Simulation summary

* low quartz (SiO2): PBE theoretical band gap 6.03 eV [lab value: band gap 9.0 eV (quartz, approximate)]
* rhombohedral ordered Ge0.75Sn0.25 [R3m]: GFN1-xTB (tight binding) volume 26.2 Å³/atom
* tetragonal GaSc2YN4 [P4/mmm], under biaxial strain of -0.75% in the (001) plane: PBE lattice parameter a 3.267 Å, unit cell dimension c 9.005 Å, crystal density 5.261 g/cm³, mean nearest-neighbour distance 2.149 Å, minimum first-shell coordination distance d_min of Sc 2.097 Å, first-shell Sc bond distance (max.) 2.405 Å
* monoclinic ordered TiSi0.625Ge0.375 [Pm], +3% axial strain along [010] at fixed cross-section: PBEsol electronic density of states near the Fermi level (within about 0.4 eV) 0.714 states/eV per atom, strain energy per atom 8.978 meV atom⁻¹, uniaxial stress σ (positive in tension) 5.988 GPa
* orthorhombic PdTiGe2 [Pmn21], sheared by +2.25% between the [001] and [100] axes: PBEsol electronic density of states near the Fermi level (within about 0.2 eV) 0.353 states/eV per atom, strain energy per atom 0.476 meV atom⁻¹, shearing stress 0.417 GPa
* tetragonal GaSb [I-4m2], [110] axis strained uniaxially by -0.75%: PBEsol average transverse strain 0.146 %
* hexagonal ZnAu5Pt6 [P-6m2], under biaxial strain of +1.6% in the (10-10) plane: PET-MAD-S 1.6 (machine-learned potential) strain energy per atom 5.755 meV atom⁻¹, average in-plane stress (σxx + σyy)/2 (tensile > 0) 3.582 GPa
* PtTl4 [Im-3m], at 3 GPa: PBEsol electronic density of states near the Fermi level (within about 0.2 eV) 0.561 states/eV per atom
* LaScTa2S8 [Cm]: PET-OMat-S (machine-learned potential) volume 24.7 Å³/atom
* CdSbAlS4 [I-4], at 1.5 GPa: PBE volume 24.7 Å³/atom
* B1 CsH: HSE06@PBE theoretical band gap 3.12 eV [lab value: band gap 4.4 eV (at zero pressure)]
* monoclinic NbTaLa2O8 [C2], under biaxial strain of -0.75% in the (100) plane: PBEsol strain energy per atom 1.127 meV atom⁻¹, average in-plane stress (σxx + σyy)/2 (tensile > 0) -1.611 GPa
* tetragonal Si2CGe [P-4m2], under biaxial strain of +2% in the (001) plane: LDA volume 15.0 Å³/atom
* Al4Se3S [P3m1], on the lattice of Ga4Se3S: PET-OMat-S+D3(BJ) (machine-learned potential) lowest Γ-point phonon frequency excluding acoustic modes (imaginary reported as negative) 26.91 cm^-1
* rhombohedral ordered CoGe0.25Si0.75 [R3]: PBEsol lattice parameter a 6.256 Å, unit cell dimension c 7.712 Å, crystal density 7.483 g/cm³, mean nearest-neighbour distance 2.313 Å, minimum first-shell coordination distance d_min of Co 2.302 Å, first-shell Co bond distance (max.) 2.760 Å
* TaPt7Si8 [Pm]: MACE-MPA-0 (machine-learned potential) lowest Γ-point phonon frequency excluding acoustic modes (imaginary reported as negative) 35.29 cm^-1
* monoclinic Ni2AuCoSi4 [Pm]: PBEsol average Au-site bond length (10 nearest neighbors) 2.611 Å
* rhombohedral NiCrO3 [R-3]: PBE+U lattice parameter a 5.028 Å, unit cell dimension c 13.68 Å
* tetragonal Au4BN2Cl [P4/mmm]: PBEsol volume 15.4 Å³/atom
* tetragonal V2Se5 [I4/mmm], under an applied pressure of 2 GPa: PBEsol lattice parameter a 6.364 Å, unit cell dimension c 11.07 Å, crystal density 3.678 g/cm³, mean nearest-neighbour distance 2.274 Å, minimum first-shell coordination distance d_min of Se 2.218 Å, first-shell Se bond distance (max.) 2.316 Å
* orthorhombic GaIn2As3 [Imm2]: rev-vdW-DF2 volume 27.6 Å³/atom
* Na3PS4 [I-43m]: PBE average high-frequency dielectric constant 4.288, polarization-averaged long-wavelength refractive index 2.071, refractive index difference ne − no 0.000
* SnSi7C8 [P3m1]: PBEsol electron effective mass 0.38 m0
* Na2CdSnS4 [I-42m]: PBEsol electron effective mass 0.25 m0